crystal  space group  method  V/N [Å³ per atom]
In3Ga3P2As4  C222  DFT (PBE)  25.6